Simulation summary

Q: What does DD-r2SCAN give for the Fe_Ga–Sn_Ga center in monoclinic gallium oxide (in its lowest form at each charge) (remark: the supercell may bias an open shell's anisotropy; not checked against measurements)?
A: The slope of the formation energy with tensile biaxial strain in the (001) plane (charge +1, Fermi level at the valence band top) is -130 meV/% and the slope of the formation energy with tensile strain under uniaxial stress along [100] (charge +1, Fermi level at the valence band top) is -24 meV/%.

Task: estimate the r2SCAN+rVV10 result for a surface O atom (bonded to Ti; accepting an H bond from N, accepting 2 H bonds from O; 0.2 Å below the adsorbate-free surface's top heavy atom) beside reacted HNMe2 (turned into C2H8N (with H from the slab, with no bond to the surface)) on hydroxylated (001) face of anatase-phase TiO2 bearing 4.7 terminal OH groups per square nanometer (coverage 0.78 per nm²) (remark: the real surface's full reconstruction is left out; other products may be lower).
Answer: bond length O-Ti 1.72 Å, shortest hydrogen-bond length from H to its acceptor (accepted from O) 1.55 Å and hydrogen-bond length from H to its acceptor (accepted from N) 1.60 Å

Q: What does PBEsol ΔSCF on r2SCAN+rVV10 geometries give for a C atom (bonded to H and 2 C; C-C 1.38 to 1.41 Å) of intact adsorbed Pt(MeCp)Me3 on bare (110) face of GaAs (coverage 0.74 per nm²) (remark: its lab check passed, but had no case like this; partly dissociated, with a bond stretched by over 18%)?
A: The core-level C 1s binding energy (from the vacuum level of the adsorbate-free surface, calibrated to one measured line) is 288.87 eV.

Q: What does DFT-r2SCAN give for the point defect Ir_Ti in AlTi2N (space group No. 194)?
A: The Bader charge of Ir is -2.10 e, the magnetic moment of Ir is 0 μB, the relaxation volume is -1.5 Å³, the shortest Ir-N distance is 2.34 Å, the shortest Ir-Al distance is 2.54 Å and the shortest Ir-Ti distance is 2.99 Å.

Q: What does optB88-vdW//rev-vdW-DF2 give for the BH3* → BH2* + H* step on the (0001) facet of Ru precovered with 1.3 hfac per nm² (1.59 nm² cell, hfac: hexafluoroacetylacetonate) (remark: the same calculation in rev-vdW-DF2 missed its lab check on clean surfaces' barriers; the clean surface's cell may differ in width)?
A: The energy of the transition state less that on the clean surface, both relative to the gas is -0.07 eV.

Task: estimate the DFT-HSE06 result for the B_Si–Zr_Si center in low quartz (silica) (charge 0, spin 1/2, about C1 symmetry, nucleus: B with 4 O at 1.40 to 1.49 Å, part of the defect, 1.48 Å from the atom with the most spin) (remark: in a test radical the isotropic part was over 25% off the all-electron value).
Answer: principal ¹¹B hyperfine value (smallest in size) -17.1 MHz, principal ¹¹B hyperfine value (middle in size) -20.3 MHz, principal ¹¹B hyperfine value (largest in size) -27.1 MHz and core-polarization part of the isotropic ¹¹B hyperfine coupling 1.50 MHz

Q: What does PBEsol ΔSCF on r2SCAN geometries give for In on Hf's site next to Nb on Hf's site in monoclinic HfO2 (space group P21/c) (charge 0, atom: O with 1 Nb at 1.88 Å, 1 Hf at 2.13 Å and 1 In at 2.31 Å, 1.9 Å from the defect) (remark: such values missed their lab check)?
A: The core-level O 1s binding-energy shift (relative to the same site in the perfect crystal) is 0.23 eV and the core-level O 1s binding-energy shift (relative to the mean over O's sites in the perfect crystal) is -0.01 eV.

Q: What does DFT-r2SCAN give for an In atom (bonded to 6 O; 3.33 Å from the defect) at interstitial H (charge -1; as H on metal; nearest metals Zn at 1.6 Å, Zn at 1.7 Å, In at 3.3 Å, Zn at 3.5 Å and In at 3.6 Å) in amorphous In-Zn-O with In:Zn = 1:1 (remark: such values missed their lab check, which had only other elements; a learned potential made the glass; usually not the lowest form at this charge; the sign means little, as η is near 1)?
A: The quadrupole coupling C_Q of ¹¹⁵In is 208 MHz and the field-gradient asymmetry η is 0.90.

Task: estimate the HSE06 on r2SCAN+rVV10 geometries result for Ga-doped rocksalt Zn0.67Mg0.33O with Ga on 8.33% of cation sites and charge-compensating cation vacancies on 4.17% (stress-free, one quasi-random Zn26Mg16Ga4O48 cell) (remark: not checked against measurements).
Answer: highest filled level relative to the wurtzite phase's (aligned at the anions) -0.20 eV and lowest empty level relative to the wurtzite phase's (aligned at the anions) 0.60 eV

Q: What does DFT-r2SCAN give for vacancy-mediated Pd diffusion in tantalum nitride (space group No. 189) (on Ta's site, paired with a vacancy of Ta) (remark: this method missed its lab check; may not be converged with the cell's size)?
A: The activation energy of diffusion at a fixed vacancy concentration is 3.64 eV.

Q: What does r2SCAN+rVV10 give for one Ca atom on free-standing monolayer 1H-WSe2 with a vacancy of one W and all its six Se neighbours (remark: not checked against measurements; the empty opening is metastable; leaving the opening costs more)?
A: The barrier to pass through the sheet from where it lands is 0.12 eV.

Task: estimate the BEEF-vdW on rev-vdW-DF2 geometries result for an ordered monolayer of the thiol C6HF5S (R-SH → RS* + H*, R = pentafluorophenyl, H* on a surface anion) on adsorbate-free monoclinic WO3(001) surface (3.69 molecules per nm², 2 per cell) (remark: not checked against measurements; protons moved, so the layer isn't quite the equation's product).
Answer: reaction energy per molecule (from the uncoated surface and the gas, negative if favourable) -0.63 eV

Q: What does BEEF-vdW on rev-vdW-DF2 geometries give for an ordered monolayer of the thiol C6HF5S (R-SH → RS* + H*, R = pentafluorophenyl, H* on a surface anion) on bare wurtzite ZnO(10-10) (2.98 molecules per nm², 1 per cell) (remark: this kind of calculation missed its lab check; such changes were mostly too negative)?
A: The change in work function on coating (the step in the vacuum level, with no band bending) is 0.38 eV.

Q: What does DFT-r2SCAN give for the 11 O atoms (those within 4 Å of the defect) at interstitial H (charge -1; as H on metal; nearest metals Ga at 1.7 Å, Zn at 2.2 Å, In at 2.2 Å, Zn at 2.8 Å and In at 3.1 Å) in amorphous 1:1:2 indium-gallium-zinc oxide (remark: not checked against measurements; a learned potential made the glass; usually not the lowest form at this charge; without the cell's charged background, about 0.2 eV higher per unit of positive charge)?
A: The mean initial-state O 1s binding-energy shift (relative to the same atoms without the defect) is -0.12 eV.

Q: What does CCSD(T)//ωB97X-D3(BJ) give for the gas-phase protolysis Al(CH3)2F + HF → Al(CH3)F2 + CH4?
A: The reaction enthalpy at 298 K is -188.0 kJ/mol.

Task: estimate the r2SCAN+rVV10 result for the removal of one surface atom as CCl(g) on diamond(100)-(2×1), with one H on each dimer atom, after replacing 1.0 H per nm² by Cl (1.01 nm² cell) (remark: not checked against measurements; an upper bound).
Answer: removal energy (at the easiest site found, with any ligands taken from the surface) 9.28 eV

Task: estimate the PBE0-D3(BJ)//ωB97X-D3(BJ) result for the gas-phase dissociative electron attachment e⁻ + HfH(NMe2)2 → Hf(NMe2)2 + H⁻ (remark: not checked against measurements).
Answer: thermochemical threshold energy at 0 K 2.46 eV

Q: What does RPBE on r2SCAN geometries give for interstitial Ag diffusion in Ta4N3 (space group No. 139) (vacancy-ordered rock-salt structure) (remark: not checked against measurements)?
A: The migration barrier (within the (001) plane) is 3.95 eV, the upper bound on the migration barrier (in all three dimensions) is 4.35 eV and the solution energy at the highest saddle (against bulk Ag) is 10.59 eV.

Q: What does DD-PBE0 on HSE06 geometries give for the point defect Ni_Si in zinc-blende SiGe (an ordered alloy, charge +1, spin 1/2, about C3v symmetry, nucleus: Ni with 4 Ge at 2.31 to 2.35 Å, part of the defect and with the most spin) (remark: not checked against measurements; sensitive to the k-mesh; rough, as it's sensitive to the k-mesh)?
A: The quadrupole coupling eQVzz/h of ⁶¹Ni is -21.5 MHz.

Task: estimate the B2GP-PLYP-D3(BJ)//ωB97X-D3(BJ) result for the gas-phase dissociation Ti(OMe)3(OSiMe3) → Ti(OMe)3 + OSiMe3 (remark: not checked against measurements).
Answer: bond dissociation energy at 0 K 5.03 eV

Q: What does ωB97M-V/SMD//B3LYP-D4 give for HF2⁻ attack, with NH4⁺ present, on the B-O bond of the BSG cluster B(OH)F-OSi(OH)3 in water (3 further explicit waters, etchant at 1 mol/L, its parts already together, associative path) (remark: this method missed its lab check; the change with temperature is unreliable; rough, as its top isn't a saddle)?
A: The Gibbs energy barrier at 80 °C (largest rise from the reactants or any minimum reached first, even off the path) is 49.3 kJ/mol and the log10 of the Eyring rate per bond in s⁻¹ (80 °C, 1 mol/L of preassociated etchant) is 5.6.

Q: What does RPA@PBEsol//r2SCAN+rVV10 give for the reaction 1/2 Br2(g) → Br(surface) on initially bare InP(110), after adsorbing 4.1 Br per nm² (1.47 nm² cell) (remark: r2SCAN+rVV10 missed its lab check on metals; a rebuilt layer, which a real surface needn't reach)?
A: The mean reaction energy (from zero up to this coverage) is -1.62 eV.

Q: What does DD-r2SCAN give for the point defect Os_Al in wurtzite aluminum nitride (space group No. 186) (net spin 0 μB at charge +1 and 1 μB at charge 0) (remark: such values missed their lab check)?
A: The emission width at 0 K (electron capture at charge +1) is 0.54 eV and the emission width at 0 K (hole capture at charge 0) is 0.55 eV.

Q: What does DFT-r2SCAN give for an O atom (bonded to 3 In and 1 Ga; 3.17 Å from the defect) at interstitial H (charge -1; as H on metal; nearest metals In at 1.8 Å, In at 2.1 Å, Ga at 2.7 Å, In at 3.2 Å and Ga at 3.4 Å) in amorphous In-Ga-O with In:Ga = 1:1 (remark: not checked against measurements; a learned potential made the glass; usually not the lowest form at this charge; includes a lasting rearrangement of the glass; without the cell's charged background, about 0.2 eV higher per unit of positive charge; with the core hole its sign may differ)?
A: The initial-state O 1s binding-energy shift (relative to its element's mean in the defect-free film) is -0.21 eV and the initial-state O 1s binding-energy shift (relative to the same atom without the defect) is 0.17 eV.